Calculated properties

CaCu2In [#123] by PBEsol -> bulk modulus B0 65 GPa
La6Al3GaGe2 [#5] by PET-MAD-S 1.6 (machine-learned potential) -> bulk modulus B0 53 GPa
YAl2ScO6 [#1] by PBEsol -> bulk modulus B0 164 GPa
Rb3AuI2 [#71] by PET-MAD-S 1.6 (machine-learned potential) -> bulk modulus B0 10 GPa
Cd6BeS7 [R3m] by PBEsol -> bulk modulus B0 63 GPa
Nb2NiSi2 [#127] by PBEsol -> bulk modulus B0 205 GPa
In2GaNSb2 [#156] by PBEsol -> bulk modulus B0 56 GPa
Sr2AuP [R-3m] by PET-OMAD-S (machine-learned potential) -> bulk modulus B0 34 GPa